DFT results

[LDA] Hf₃Rh₃Si₂Ge [P3], substitutional arsenic on the silicon site (As_Si) (next to 3 Hf and 6 Rh), 1 in 6 (remark: doubtful: it includes the strain energy of another functional's geometry): ΔE_sub = 0.69 eV
[PBEsol] AuAg9In2 [P4/mmm], Cd substituting for In, 1 in 4 (remark: doubtful): ΔE_sub = -0.02 eV
[PBEsol] rutile titanium dioxide, substitutional indium on the titanium site (In_Ti), 1 in 8: ΔE_sub = 6.49 eV
[PBE] Zr3N4 [I41/amd], C substituting for N, 1 in 16: ΔE_sub = 3.71 eV
[PBE] HfSnSSe3 [P3m1], Cl substituting for S, 1 in 4 (remark: doubtful: it includes the strain energy of another functional's geometry): ΔE_sub = -0.46 eV
[PBEsol+D3] In5PAs4 [Cm], Sn substituting for In (site 2 of 5), 1 in 15 (remark: doubtful: it includes the strain energy of another functional's geometry): ΔE_sub = 0.62 eV
[PBEsol] θ-TaN [P-6m2], O substituting for N, 1 in 18: ΔE_sub = -0.30 eV
[SevenNet-l3i5 (machine-learned potential)] baddeleyite-type TaNO, substitutional fluorine on the oxygen site (F_O), 1 in 8: ΔE_sub = 0.26 eV
[PET-OMAD-S (machine-learned potential)] BaCu2As2 [I4/mmm], Al substituting for Cu, 1 in 10: ΔE_sub = -0.58 eV
[MACE-MPA-0 (machine-learned potential)] In₂GaAl₂N₅ [R3m], substitutional carbon on the nitrogen site (C_N) (next to 3 Ga and 1 In), 1 in 15: ΔE_sub = 2.14 eV
[MACE-MPA-0 (machine-learned potential)] rock-salt AgBr [Fm-3m], Te substituting for Br, 1 in 16: ΔE_sub = 0.92 eV
[PBEsol] CoAgAl [P3m1], substitutional lead on the silver site (Pb_Ag), 1 in 9: ΔE_sub = 0.55 eV
[PBEsol] MoSiC2 [P3m1], As substituting for C (next to 4 Mo), 1 in 16 (remark: doubtful: it includes the strain energy of another functional's geometry): ΔE_sub = 0.69 eV
[MACE-MPA-0 (machine-learned potential)] GaAlO₃, substitutional zinc on the gallium site (Zn_Ga) in a sheet, 1 in 7: ΔE_sub = 0.86 eV
[PBE] HfSn₃Se₈ [P2/m], substitutional tellurium on the selenium site (Te_Se) (site 3 of 4), 1 in 16 (remark: doubtful: it includes the strain energy of another functional's geometry): ΔE_sub = 0.42 eV
[PET-MAD-S 1.6 (machine-learned potential)] IrPt₇ [Cmmm], substitutional indium on the iridium site (In_Ir), 1 in 4: ΔE_sub = -1.87 eV
[r²SCAN+D3(BJ)] CdI2-type hafnium disulfide, substitutional chlorine on the sulfur site (Cl_S), 1 in 18: ΔE_sub = 0.00 eV
[WC] TiNbC2 [R-3m], Mo substituting for Ti, 1 in 7 (remark: doubtful: it includes the strain energy of another functional's geometry): ΔE_sub = 1.91 eV
[PBE+D3(BJ)] AlAsN₂O [Cc], substitutional mercury on the aluminum site (Hg_Al), 1 in 6 (remark: doubtful: it includes the strain energy of another functional's geometry): ΔE_sub = 7.48 eV
[SCAN] Zr4Al2CN [P-3m1], P substituting for C, 1 in 4 (remark: doubtful: it includes the strain energy of another functional's geometry): ΔE_sub = 0.34 eV
[PBE+D3(BJ)] Sb₂Se₂Te [R3̄m], substitutional tin on the antimony site (Sn_Sb), under +3% of biaxial strain in the (0001) plane (on the ordered crystal's own axes), 1 in 14 (remark: doubtful): ΔE_sub = -0.26 eV
[PBEsol] titanium orthosilicate [Cmmm], substitutional silver on the silicon site (Ag_Si), 1 in 4: ΔE_sub = 9.22 eV
[PBEsol] ordered Ga₀.₅Al₀.₅N [P3m1], substitutional manganese on the aluminum site (Mn_Al) (site 2 of 3), 1 in 12: ΔE_sub = 3.69 eV
[PET-OMat-S (machine-learned potential)] Fe₃Al₂Si₃ [P1̄], substitutional bismuth on the silicon site (Bi_Si) (11-fold site), 1 in 12: ΔE_sub = 3.95 eV
[r2SCAN] zinc phosphide [Ia3̄], substitutional tin on the phosphorus site (Sn_P) (site 1 of 2), 1 in 16: ΔE_sub = 1.92 eV
[r2SCAN] Ga₃AlAs₃Sb [Amm2], substitutional mercury on the aluminum site (Hg_Al), 1 in 4: ΔE_sub = 1.63 eV
[PBE+D3(BJ)] In₃GaSe₃S [P3m1], substitutional tellurium on the sulfur site (Te_S), 1 in 4: ΔE_sub = 0.78 eV
[PBE] SnMoS4 [P-6m2], Nb substituting for Mo, 1 in 4 (remark: doubtful: it includes the strain energy of another functional's geometry): ΔE_sub = -1.19 eV
[PBEsol] ZnNi₂O₄ [I4₁/a], substitutional gallium on the zinc site (Ga_Zn), 1 in 4: ΔE_sub = -1.02 eV
[r²SCAN+rVV10] ordered Sn₀.₁₂₅Si₀.₃₇₅Ge₀.₅ [P4̄3m], substitutional antimony on the tin site (Sb_Sn), 1 in 4: ΔE_sub = 0.70 eV
[MACE-MPA-0 (machine-learned potential)] ordered Mg₀.₇₅Zn₀.₂₅O [C2/m], substitutional copper on the zinc site (Cu_Zn), 1 in 4: ΔE_sub = 2.05 eV
[PET-OMAD-S (machine-learned potential)] PbNi3SnS2 [R-3m], Cu substituting for Pb, 1 in 4: ΔE_sub = 1.03 eV